Task: estimate the mBEEF result for BaPdSnSi2 (I4mm, #107).
Answer: V/N 22 A^3/atom

Task: estimate the LDA result for TaNbMn (Imma, #74) (keeping the TaVMn lattice).
Answer: average DOS within approximately ±0.2 eV of the Fermi level 1.149 states/eV per atom

Q: What does HSE06 give for K2PF5 (I4mm, #107)?
A: The calculated electronic band gap is 6.4 eV.

Q: What does DSH give for Al3InSi2S2 (C2)?
A: The calculated electronic band gap is 1.9 eV.